DFT results

r2SCAN+U predicts that CuGaRhO4 (copper gallium rhodium oxide) in Imma, no. 74 has an energy above the ground-state hull of 31 meV per atom and a calculated density of 6.69 g cm⁻³.
r²SCAN gives the V-Pd-Pt compound VPd5Pt6 in Cmmm, no. 65 a plasma frequency of 4.58 eV, a root-mean-square Fermi velocity of 3.20 ×10⁵ m/s, a figure of merit ρ_0λ of 8.65 ×10⁻¹⁶ Ω m², a minimum plasma frequency of 4.03 eV, a Drude plasma energy (maximum over directions) of 5.00 eV and a figure of merit ρλ along the optimal transport axis of 7.17 ×10⁻¹⁶ Ω m².
r2SCAN+rVV10 gives SrAl2Br8 in P2/c an electron band mass of 0.44 m_e.
r²SCAN predicts that La2NiGe3 (lanthanum nickel germanide) in Pmm2, no. 25 has a n(Ge 4s) per atom summed over filled states of 1.3, a band center ε_4s − E_F of occupied Ge states of -8.87 eV, a n(Ge 4p) per atom summed over filled states of 2.8 and a band center ε_4p − E_F of occupied Ge states of -2.92 eV.